Calculated properties

## Hf3Si2N6 [P-3m1]
DFT-r2SCAN results
formation energy: -1.47 eV per atom

## Cu2Se4SiSr [Ama2]
r2SCAN+rVV10 results
magnetic moment: 0.00 μB per atom

## Rh(111) surface under −1% strain at 60 °C and 100 Pa
RPBE results
remark: counted from water less hydrogen
energy of adsorbed O: 0.69 eV

## Sc3RhO6 [R-3]
DFT-r2SCAN results
density: 4.77 g/cm³
energy above competing phases: 5 meV/atom
cohesive energy: 6.57 eV/atom